Simulation summary

Compound & System & Method & Energy relative to the unstrained cell [meV/atom] & Mean in-plane stress, positive in tension [N/m] \\
\hline
BiSbS3 & sheet, -1.6% biaxial strain in its plane & PBE & 4.487 & -1.619 \\